Within r2SCAN+rVV10, an N atom (bonded to 2 C and Si, and to Hf of the surface) of intact adsorbed SiH3(NMe2) on amorphous HfO2 with 6.7 OH groups/nm² (adsorbed at a surface density of 0.84 × 10¹⁴ per cm²) (remark: one small patch, and a learned potential made the glass) is found to have a bond length N-C of 1.48 Å, a bond length N-Si of 1.79 Å, a bond length N-Hf (to the surface) of 2.59 Å and a height above the adsorbate-free surface's top heavy atom of -1.0 Å.